Computed values

gas-phase reaction Mg(CF3)Cl → MgCl + CF3 | a collision-limit estimate on CCSD(T)//PBE0-D3(BJ) (remark: not checked against measurements) | upper limit of log10 k∞ (k∞ in s⁻¹) at 200 °C -11.9 | upper limit of log10 k∞ (k∞ in s⁻¹) at 300 °C -6.8 | upper limit of log10 k∞ (k∞ in s⁻¹) at 400 °C -3.1
gas-phase reaction AlCl3(NH2Me) → AlCl3 + MeNH2 | a collision-limit estimate on CCSD(T)//PBE0-D3(BJ) (remark: not checked against measurements) | upper limit of log10 k∞ (k∞ in s⁻¹) at 200 °C -1.0 | upper limit of log10 k∞ (k∞ in s⁻¹) at 300 °C 2.3 | upper limit of log10 k∞ (k∞ in s⁻¹) at 400 °C 4.6
the gas-phase reaction GeH3(NMe2) → GeH2(NMe2) + H | a collision-limit estimate on CCSD(T)//PBE0-D3(BJ) (remark: not checked against measurements) | upper limit of log10 k∞ (k∞ in s⁻¹) at 200 °C -20.5 | upper limit of log10 k∞ (k∞ in s⁻¹) at 300 °C -14.0 | upper limit of log10 k∞ (k∞ in s⁻¹) at 400 °C -9.4
the gas-phase reaction [AlMe2(OAc)]2 → 2 AlMe2(OAc) | a collision-limit estimate on PBE0-D3(BJ) (remark: not checked against measurements) | upper limit of log10 k∞ (k∞ in s⁻¹) at 200 °C 5.7 | upper limit of log10 k∞ (k∞ in s⁻¹) at 300 °C 8.0 | upper limit of log10 k∞ (k∞ in s⁻¹) at 400 °C 9.7
gas-phase reaction YCl2(SH) → YCl2 + SH | a collision-limit estimate on ωB97M(2)//PBE0-D3(BJ) (remark: not checked against measurements) | upper limit of log10 k∞ (k∞ in s⁻¹) at 200 °C -25.4 | upper limit of log10 k∞ (k∞ in s⁻¹) at 300 °C -18.0 | upper limit of log10 k∞ (k∞ in s⁻¹) at 400 °C -12.8
the gas-phase reaction [In(NMe2)3]2 → 2 In(NMe2)3 | a collision-limit estimate on r2SCAN-D4//PBE0-D3(BJ) (remark: not checked against measurements) | upper limit of log10 k∞ (k∞ in s⁻¹) at 200 °C -0.8 | upper limit of log10 k∞ (k∞ in s⁻¹) at 300 °C 2.8 | upper limit of log10 k∞ (k∞ in s⁻¹) at 400 °C 5.4
gas-phase reaction Ru(iPr-amd)2(CO)2 → Ru(iPr-amd)2(CO) + CO, iPr-amd: N,N'-diisopropylacetamidinato | a collision-limit estimate on PBE0-D3(BJ) (remark: not checked against measurements) | upper limit of log10 k∞ (k∞ in s⁻¹) at 200 °C -3.8 | upper limit of log10 k∞ (k∞ in s⁻¹) at 300 °C 0.2 | upper limit of log10 k∞ (k∞ in s⁻¹) at 400 °C 3.0
gas-phase reaction GeMe3(NEt2) → GeMe2(NEt2) + Me | a collision-limit estimate on PBE0-D3(BJ) (remark: not checked against measurements) | upper limit of log10 k∞ (k∞ in s⁻¹) at 200 °C -15.7 | upper limit of log10 k∞ (k∞ in s⁻¹) at 300 °C -9.8 | upper limit of log10 k∞ (k∞ in s⁻¹) at 400 °C -5.6